First-principles data

Formula & Case & Functional & Lowest zone-center optical phonon frequency (negative if imaginary) [cm⁻¹] \\
\hline
Mo1 S2 & two-dimensional (2D) nanosheet, biaxially strained in plane by +3.6% & PET-OMat-S (machine-learned potential) & 263.1 \\